amorphous gallium-zinc oxide (1:5 Ga:Zn), Ga atom (neighbours O at 1.84, 1.90, 1.93, 1.93 and 2.18 Å; nearest metal Ga at 2.86 Å; 3.8 Å from the defect) at an O vacancy (charge +1; the missing O was bonded to 1 Ga and 3 Zn; nearest metals Ga at 1.7 Å, Zn at 1.9 Å, Zn at 2.5 Å, Zn at 2.7 Å and Ga at 3.2 Å) / HSE06 on r2SCAN geometries (remark: a learned potential made the glass; this form is never the stable one in HSE06) / net s spin on the atom (in its PAW sphere) 0.001 electrons / net p spin on the atom (in its PAW sphere) 0.003 electrons / net d spin on the atom (in its PAW sphere) 0.001 electrons
amorphous gallium-zinc oxide (2:1 Ga:Zn), H atom (neighbours Zn at 1.74 Å (which has 4 O), Zn at 1.79 Å (3 O), Zn at 2.07 Å (4 O); nearest O at 2.46 and 2.54 Å) at interstitial H (charge 0; as H on metal; nearest metals Zn at 1.7 Å, Zn at 1.8 Å, Zn at 2.1 Å, Ga at 3.3 Å and Ga at 3.5 Å) / r²SCAN (remark: a learned potential made the glass; this form is never the stable one in HSE06) / net s spin on the atom (in its PAW sphere) 0.112 electrons
amorphous InGaZnO4 with a low mass density of 5.24 g cm⁻³, O atom (neighbours Ga at 1.89 Å (which has 4 O), Zn at 2.05 Å (4 O), In at 2.15 Å (5 O), In at 2.33 Å (4 O); 3.13 Å from the defect) at an O vacancy (charge +1; the missing O was bonded to 2 In and 2 Zn; nearest metals In at 1.8 Å, In at 2.1 Å, Zn at 2.2 Å, Zn at 2.3 Å and Ga at 3.4 Å) / HSE06 on r2SCAN geometries (remark: a learned potential made the glass; this form is never the stable one in HSE06) / net s spin on the atom (in its PAW sphere) 0.005 electrons / net p spin on the atom (in its PAW sphere) 0.046 electrons
a-InGaZnO (In:Ga:Zn = 1:2:1), In atom (neighbours O at 2.05, 2.13, 2.15, 2.17, 2.23 and 2.63 Å; nearest metal Ga at 3.12 Å; 3.2 Å from the defect) at interstitial H (charge 0; as H on metal; nearest metals Zn at 1.8 Å, Ga at 2.2 Å, In at 3.2 Å, In at 3.3 Å and Ga at 3.3 Å) / LAK on r2SCAN geometries (remark: a learned potential made the glass; the structure isn't a minimum in HSE06; this form is never the stable one in HSE06) / net s spin on the atom (in its PAW sphere) -0.001 electrons / net p spin on the atom (in its PAW sphere) -0.001 electrons / net d spin on the atom (in its PAW sphere) 0.000 electrons
a-InGaZnO (In:Ga:Zn = 1:3:2), Zn atom (neighbours O at 1.94, 1.97, 2.01 and 2.02 Å; nearest metal Ga at 3.17 Å; 5.7 Å from the defect) at an O vacancy holding one H (charge 0; as H on metal; the missing O was bonded to 1 In, 1 Ga and 2 Zn; nearest metals Ga at 1.6 Å, Zn at 1.9 Å, In at 2.6 Å, Zn at 2.6 Å and Zn at 3.6 Å) / r²SCAN (remark: a learned potential made the glass; it may ionize in a larger cell; this form is never the stable one in HSE06) / net s spin on the atom (in its PAW sphere) 0.004 electrons / net p spin on the atom (in its PAW sphere) 0.002 electrons / net d spin on the atom (in its PAW sphere) 0.002 electrons
amorphous indium-zinc oxide (1:2 In:Zn), In atom (neighbours O at 2.07, 2.12, 2.17 and 2.17 Å; nearest metal Zn at 3.09 Å; 1.96 Å from the defect) at an O vacancy (charge +1; the missing O was bonded to 4 In; nearest metals In at 1.9 Å, In at 2.0 Å, In at 2.5 Å, Zn at 2.9 Å and In at 3.0 Å) / r²SCAN (remark: a learned potential made the glass; it may ionize in a larger cell; this form is never the stable one in HSE06) / net s spin on the atom (in its PAW sphere) 0.023 electrons / net p spin on the atom (in its PAW sphere) 0.016 electrons / net d spin on the atom (in its PAW sphere) 0.009 electrons
a-InGaZnO (In:Ga:Zn = 1:1:2), In atom (neighbours O at 2.10, 2.16, 2.17, 2.18, 2.23 and 2.30 Å; nearest metal Zn at 3.11 Å; 3.36 Å from the defect) at interstitial H (charge 0; as H on metal; nearest metals Zn at 1.7 Å, In at 1.8 Å, Zn at 2.7 Å, Ga at 3.3 Å and In at 3.4 Å) / r²SCAN (remark: a learned potential made the glass; the structure isn't a minimum in HSE06; this form is never the stable one in HSE06) / net s spin on the atom (in its PAW sphere) -0.003 electrons / net p spin on the atom (in its PAW sphere) -0.003 electrons / net d spin on the atom (in its PAW sphere) 0.001 electrons
amorphous gallium-zinc oxide (1:2 Ga:Zn), O atom (neighbours Ga at 1.86 Å (which has 3 O), Zn at 2.01 Å (4 O), Zn at 2.02 Å (4 O), Zn at 2.05 Å (4 O); 3.18 Å from the defect) at an O vacancy (charge +1; the missing O was bonded to 3 Ga; nearest metals Ga at 1.6 Å, Ga at 1.9 Å, Ga at 2.4 Å, Zn at 3.5 Å and Zn at 3.7 Å) / HSE06 on r2SCAN geometries (remark: a learned potential made the glass; this form is never the stable one in HSE06) / net s spin on the atom (in its PAW sphere) 0.006 electrons / net p spin on the atom (in its PAW sphere) 0.078 electrons